First-principles data

compound, symmetry, system, functional, remark, result
trigonal Ni2Ga3, P-3m1, at the r2SCAN equilibrium geometry, HSE06 + Boltzmann transport with a constant relaxation time, the same calculation in r2SCAN missed its lab check on Hall coefficients for a constant mean free path, "ordinary Hall effect (OHE) coefficient in a weak a-axis magnetic field at 295 K (negative for electrons) 2.16 ×10⁻¹⁰ m³/C; RH (ordinary, B → 0, B ∥ c, T = 295 K, negative if electron-like) 3.35 ×10⁻¹⁰ m³/C; orientationally averaged weak-field ordinary Hall coefficient at 295 K 2.55 ×10⁻¹⁰ m³/C"
AgAuZn2, Fm-3m, r2SCAN structure, PBEsol + Boltzmann transport with a constant relaxation time, the same calculation in r2SCAN missed its lab check on Hall coefficients for a constant mean free path, low-field ordinary Hall constant at 295 K (positive if hole-like) 0.452 ×10⁻¹⁰ m³/C
orthorhombic LaMgRh, Pnma, r2SCAN-optimized geometry with lattice parameters b < a < c, r2SCAN + Boltzmann transport with a constant mean free path, this method missed its lab check; so anisotropic that a polycrystal's value can lie far from the mean, "ordinary Hall effect (OHE) coefficient in a weak a-axis magnetic field at 295 K (negative for electrons) -4.75 ×10⁻¹⁰ m³/C; initial slope dρ_H/dB of the ordinary Hall resistivity for B ∥ b at 295 K (negative if electron-like) -4.49 ×10⁻¹⁰ m³/C; RH (ordinary, B → 0, B ∥ c, T = 295 K, negative if electron-like) 0.559 ×10⁻¹⁰ m³/C; orientationally averaged weak-field ordinary Hall coefficient at 295 K -2.90 ×10⁻¹⁰ m³/C"
hexagonal LaPd2Al3, P6/mmm, at the r2SCAN equilibrium geometry, HSE06 + Boltzmann transport with a constant mean free path, the same calculation in r2SCAN missed its lab check, "ordinary Hall effect (OHE) coefficient in a weak a-axis magnetic field at 295 K (negative for electrons) 0.730 ×10⁻¹⁰ m³/C; RH (ordinary, B → 0, B ∥ c, T = 295 K, negative if electron-like) 1.56 ×10⁻¹⁰ m³/C; orientationally averaged weak-field ordinary Hall coefficient at 295 K 1.01 ×10⁻¹⁰ m³/C"
L12 TiRh3, -, at the r2SCAN equilibrium geometry, LAK + Boltzmann transport with a constant relaxation time, the same calculation in r2SCAN missed its lab check on Hall coefficients for a constant mean free path, low-field ordinary Hall constant at 295 K (positive if hole-like) 2.06 ×10⁻¹⁰ m³/C
L21 Cu2TiIn, -, -, r2SCAN + Boltzmann transport with electron-phonon scattering, this method missed its lab check on Hall coefficients for a constant mean free path, low-field ordinary Hall constant at 295 K (positive if hole-like) -2.36 ×10⁻¹⁰ m³/C; Hall mobility limited by electron-phonon scattering at T = 295 K 13 cm²/(V s)
RhSi, Pnma, "r2SCAN structure, axes b < a < c", r2SCAN + Boltzmann transport with a constant mean free path, "this method missed its lab check; the mean Hall coefficient's sign depends on the scattering that is assumed; the bands' parts of the mean Hall coefficient nearly cancel, so unequal scattering could change even its sign; so anisotropic that a polycrystal's value can lie far from the mean", "ordinary Hall effect (OHE) coefficient in a weak a-axis magnetic field at 295 K (negative for electrons) 1.57 ×10⁻¹⁰ m³/C; initial slope dρ_H/dB of the ordinary Hall resistivity for B ∥ b at 295 K (negative if electron-like) 0.339 ×10⁻¹⁰ m³/C; RH (ordinary, B → 0, B ∥ c, T = 295 K, negative if electron-like) -4.28 ×10⁻¹⁰ m³/C; orientationally averaged weak-field ordinary Hall coefficient at 295 K -0.793 ×10⁻¹⁰ m³/C"
orthorhombic YPb2, Cmcm, "r2SCAN cell and atomic positions, with b > a > c", HSE06 + Boltzmann transport with a constant relaxation time, the same calculation in r2SCAN missed its lab check on Hall coefficients for a constant mean free path; a component's sign depends on the scattering that is assumed, "ordinary Hall effect (OHE) coefficient in a weak a-axis magnetic field at 295 K (negative for electrons) -0.878 ×10⁻¹⁰ m³/C; initial slope dρ_H/dB of the ordinary Hall resistivity for B ∥ b at 295 K (negative if electron-like) -1.79 ×10⁻¹⁰ m³/C; RH (ordinary, B → 0, B ∥ c, T = 295 K, negative if electron-like) -2.65 ×10⁻¹⁰ m³/C; orientationally averaged weak-field ordinary Hall coefficient at 295 K -1.77 ×10⁻¹⁰ m³/C"